First-principles data

crystal, symmetry, system, method, avg. NN distance rNN [Å], slab thickness between the outermost nuclei [Å], shortest interatomic distance d_min [Å]
Hf₂C, R3̄m, "(112̄0) facet, d_slab = 8.1 Å", DFT (r2SCAN), 2.191, 6.514, 2.132
Mo3Co3Al2, R32, "(10-10) surface, 6.0 Å film", DFT (r2SCAN), 2.405, 4.507, 2.311